Simulation summary

3C-SiC [F-43m], N replacing C, in the q = +1 charge state by r²SCAN -> on-site force constant of N (in any direction) 18.5 eV/Å²